First-principles data

compound & system & theory & remark & nuclear quadrupole coupling constant of ⁵⁵Mn [MHz] \\
\hline
gallium mononitride & pair made of an In substitutional on Ga and a Mn substitutional on Ga ($\mathrm{In_{Ga}}$–$\mathrm{Mn_{Ga}}$), charge 0, spin 2, about Cs symmetry, nucleus: Mn with 4 N at 1.92 to 2.03 Å, part of the defect and with the most spin & r²SCAN on HSE06 geometries & not checked against measurements & 48.8 \\